Simulation summary

β-Si3N4(0001) with NH2 and NH coverages of 6.0 and 6.0 nm⁻², etch step (*N)2(*NH)Si(OCH3) + HCl(g) → (*N)2(*NH)SiCl + CH3OH(g) (HCl replacing OCH3), 1.50 nm² supercell | rev-vdW-DF2//r2SCAN+rVV10 (remark: not checked against measurements) | reaction energy (from the separated reactants to the separated products): 0.05 eV | reaction energy (from the separated reactants to the adsorbed products, before desorption): -0.31 eV | desorption energy of the gaseous product: 0.36 eV
cleavage of the Al–O bond by aqueous Cl⁻ in the Al(OH)2(H2O)-OAl(OH)2(H2O) cluster model of Al2O3, 3 additional explicit H₂O, etchant at 1 mol L⁻¹, path starting with binding of the new group at the metal center | ωB97M-V/C-PCM//B3LYP-D4 (remark: this method missed its lab check; includes the metal's uptake of water; the metal may hold too few waters; forms with a further bridge, which can be much lower, were left out) | Gibbs energy of the intermediate relative to the separated reactants (with the bond whole and a new group other than water on the metal, 25 °C): -10.5 kJ/mol | Gibbs energy of the product complex relative to the separated reactants (25 °C): 2.1 kJ/mol